First-principles data

1. In₄LaCa₃ [R3̄m, No. 166]: GGA-PBEsol logarithmic mean energy of the phonons that couple 7.7 meV, London penetration depth without defects 58 nm, coherence length without defects 831 nm, product of λ and the phonons' mean square energy 57 meV²